Calculated properties

near-interfacial V_O in an amorphous Al₂O₃/SiO₂ bilayer, both layers amorphous, z = 0.6 Å into a-Al₂O₃ (z = 0 at interface 1), bonding neighbors: 1 Al, 1 Si by hybrid DFT (HSE06) (remark: one site in one model; a metastable level; this method missed its lab check) => transition level above valence band of amorphous Al2O3 (+1/0) 2.03 eV, transition level below conduction band of amorphous Al2O3 (+1/0) 3.41 eV, transition level above valence band of amorphous SiO2 (+1/0) 2.55 eV, transition level below conduction band of amorphous SiO2 (+1/0) 4.92 eV